Calculated properties

Compound & Symmetry & Functional & Remark & Result \\
\hline
ZnSnBi₂ & #122 & r2SCAN+rVV10 & with most of the surface rearranged & elongation of the equilibrium crystal shape 1.04; flatness of the equilibrium crystal shape 1; Wulff area fraction of the main facet family 51 %; ⟨γ⟩_Wulff 0.52 J/m2; 5 nm particle formation energy 0.215 eV atom⁻¹; sphericity of the Wulff shape 0.96 \\
L21 Co₂FeGe & - & r²SCAN & - & elongation of the equilibrium crystal shape 1; flatness of the equilibrium crystal shape 1; ⟨γ⟩_Wulff 2.041 J/m2; 5 nm particle formation energy -0.015 eV atom⁻¹; sphericity of the Wulff shape 0.93 \\
ScAuGe & #186 & r²SCAN & - & elongation of the equilibrium crystal shape 1; flatness of the equilibrium crystal shape 1.15; Wulff area fraction of the main facet family 35 %; ⟨γ⟩_Wulff 1.331 J/m2; 5 nm particle formation energy -0.595 eV atom⁻¹; sphericity of the Wulff shape 0.97 \\
ordered Ta₀.₅Nb₁.₅Se & #12 & r²SCAN & - & elongation of the equilibrium crystal shape 1.65; flatness of the equilibrium crystal shape 1.38; Wulff area fraction of the main facet family 42 %; ⟨γ⟩_Wulff 1.04 J/m2; 5 nm particle formation energy -0.430 eV atom⁻¹; sphericity of the Wulff shape 0.83 \\
NbB3 & C2/c & r²SCAN & - & elongation of the equilibrium crystal shape 1.03; flatness of the equilibrium crystal shape 1.683; Wulff area fraction of the main facet family 37 %; ⟨γ⟩_Wulff 2.07 J/m2; 5 nm particle formation energy -0.364 eV atom⁻¹; sphericity of the Wulff shape 0.88 \\
Sr₄Ru₄O₁₁ & #6 & r²SCAN & with most of the surface rearranged & elongation of the equilibrium crystal shape 1.04; flatness of the equilibrium crystal shape 1.02; Wulff area fraction of the main facet family 18 %; ⟨γ⟩_Wulff 1.051 J/m2; 5 nm particle formation energy -1.846 eV atom⁻¹; sphericity of the Wulff shape 0.95 \\
Y2NiGa & P21/m & r²SCAN & - & elongation of the equilibrium crystal shape 1.09; flatness of the equilibrium crystal shape 1.18; Wulff area fraction of the main facet family 27 %; ⟨γ⟩_Wulff 1.13 J/m2; 5 nm particle formation energy -0.324 eV atom⁻¹; sphericity of the Wulff shape 0.91 \\
Sc3HgO & Pm-3m & r2SCAN+rVV10 & - & elongation of the equilibrium crystal shape 1; flatness of the equilibrium crystal shape 1; Wulff area fraction of the main facet family 40 %; ⟨γ⟩_Wulff 1.709 J/m2; 5 nm particle formation energy -1.447 eV atom⁻¹; sphericity of the Wulff shape 0.96 \\
In2V2O7 & C2/m & r2SCAN+rVV10 & - & elongation of the equilibrium crystal shape 1.088; flatness of the equilibrium crystal shape 1.03; Wulff area fraction of the main facet family 22 %; ⟨γ⟩_Wulff 1.05 J/m2; 5 nm particle formation energy -2.189 eV atom⁻¹ \\
Ba₄In₂Te₂Se₅ & #127 & r2SCAN+rVV10 & - & elongation of the equilibrium crystal shape 1.27; flatness of the equilibrium crystal shape 1; Wulff area fraction of the main facet family 26 %; ⟨γ⟩_Wulff 0.61 J/m2; 5 nm particle formation energy -1.573 eV atom⁻¹; sphericity of the Wulff shape 0.96 \\
LaNi₄Al & #65 & r²SCAN & - & elongation of the equilibrium crystal shape 1.1; flatness of the equilibrium crystal shape 1.03; Wulff area fraction of the main facet family 29 %; ⟨γ⟩_Wulff 1.714 J/m2; 5 nm particle formation energy -0.223 eV atom⁻¹; sphericity of the Wulff shape 0.96 \\
titanium tritelluride & #11 & r2SCAN+D4 & - & elongation of the equilibrium crystal shape 2.4; flatness of the equilibrium crystal shape 1.14; Wulff area fraction of the main facet family 31 %; ⟨γ⟩_Wulff 0.24 J/m2; 5 nm particle formation energy -0.520 eV atom⁻¹; sphericity of the Wulff shape 0.83 \\
PbY2O2 & I4/mmm & r2SCAN+rVV10 & - & elongation of the equilibrium crystal shape 1; flatness of the equilibrium crystal shape 1.05; ⟨γ⟩_Wulff 0.985 J/m2; 5 nm particle formation energy -2.671 eV atom⁻¹; sphericity of the Wulff shape 0.89 \\
BiSc2O2 & I4/mmm & r²SCAN & - & elongation of the equilibrium crystal shape 1; flatness of the equilibrium crystal shape 1.12; Wulff area fraction of the main facet family 41 %; ⟨γ⟩_Wulff 0.83 J/m2; 5 nm particle formation energy -2.661 eV atom⁻¹; sphericity of the Wulff shape 0.93 \\
LiBaGe₂ & #62 & r2SCAN+rVV10 & - & elongation of the equilibrium crystal shape 1.14; flatness of the equilibrium crystal shape 1.432; Wulff area fraction of the main facet family 34 %; ⟨γ⟩_Wulff 0.70 J/m2; 5 nm particle formation energy -0.485 eV atom⁻¹; sphericity of the Wulff shape 0.91 \\
211 MAX phase Zr₂AlC & - & r²SCAN & - & elongation of the equilibrium crystal shape 1.15; flatness of the equilibrium crystal shape 1; Wulff area fraction of the main facet family 42 %; ⟨γ⟩_Wulff 1.87 J/m2; 5 nm particle formation energy -0.485 eV atom⁻¹; sphericity of the Wulff shape 0.94 \\
Ta₄Pd₃Te₁₆ & #12 & r2SCAN+rVV10 & - & elongation of the equilibrium crystal shape 1.19; flatness of the equilibrium crystal shape 2.648; Wulff area fraction of the main facet family 45 %; ⟨γ⟩_Wulff 0.37 J/m2; 5 nm particle formation energy -0.279 eV atom⁻¹; sphericity of the Wulff shape 0.77 \\
Ca₄Mn₂O₇ & #64 & r²SCAN & - & elongation of the equilibrium crystal shape 1.11; flatness of the equilibrium crystal shape 1.13; Wulff area fraction of the main facet family 35 %; ⟨γ⟩_Wulff 0.937 J/m2; 5 nm particle formation energy -2.717 eV atom⁻¹; sphericity of the Wulff shape 0.85 \\
DyCoSn & #62 & r2SCAN+rVV10 & - & elongation of the equilibrium crystal shape 1.14; flatness of the equilibrium crystal shape 1.057; Wulff area fraction of the main facet family 34 %; ⟨γ⟩_Wulff 1.44 J/m2; 5 nm particle formation energy -0.299 eV atom⁻¹; sphericity of the Wulff shape 0.94 \\
Pt₃Ge & #140 & r²SCAN & - & elongation of the equilibrium crystal shape 1.08; flatness of the equilibrium crystal shape 1; Wulff area fraction of the main facet family 49 %; ⟨γ⟩_Wulff 1.418 J/m2; 5 nm particle formation energy -0.137 eV atom⁻¹; sphericity of the Wulff shape 0.95 \\
barium germanate & #19 & r2SCAN+rVV10 & - & elongation of the equilibrium crystal shape 1.011; flatness of the equilibrium crystal shape 1.48; Wulff area fraction of the main facet family 38 %; ⟨γ⟩_Wulff 0.74 J/m2; 5 nm particle formation energy -2.431 eV atom⁻¹; sphericity of the Wulff shape 0.89 \\
ordered Mg₀.₅Zn₀.₅S & #115 & r2SCAN+rVV10 & - & elongation of the equilibrium crystal shape 1; flatness of the equilibrium crystal shape 1.02; Wulff area fraction of the main facet family 65 %; ⟨γ⟩_Wulff 0.72 J/m2; 5 nm particle formation energy -1.166 eV atom⁻¹; sphericity of the Wulff shape 0.911 \\
Zr₅Al₃ & #140 & r²SCAN & - & elongation of the equilibrium crystal shape 1; flatness of the equilibrium crystal shape 1.03; Wulff area fraction of the main facet family 34 %; ⟨γ⟩_Wulff 1.822 J/m2; 5 nm particle formation energy -0.139 eV atom⁻¹; sphericity of the Wulff shape 0.98 \\
MoCrAl₂B₂ & #38 & r²SCAN & - & elongation of the equilibrium crystal shape 1.03; flatness of the equilibrium crystal shape 1.26; Wulff area fraction of the main facet family 43 %; ⟨γ⟩_Wulff 2.222 J/m2; 5 nm particle formation energy -0.182 eV atom⁻¹; sphericity of the Wulff shape 0.92 \\